Calculated properties

When a sheet of Fe2SeS is calculated with PBEsol (remark: doubtful: the cell and its end members may not have kept one structure), the ΔE_mix vs. isostructural 2D FeS and 2D FeSe is -4.712 meV per atom. When a sheet of Fe4Se3S is calculated with PBE (remark: doubtful: the cell and its end members may not have kept one structure), the ΔE_mix vs. isostructural 2D FeS and 2D FeSe is -3.855 meV per atom. When a sheet of Fe4SeS3 is calculated with PET-OMat-S (machine-learned potential) (remark: doubtful: the cell and its end members may not have kept one structure), the ΔE_mix vs. isostructural 2D FeS and 2D FeSe is -2.227 meV per atom.